First-principles data

We ran RPBE on the (100) surface of tetragonal BaFe2As2 in I4/mmm (5.9 Å film) (remark: doubtful) and found that its density of states within about 0.2 eV of the Fermi level is 1.181 states/eV per atom.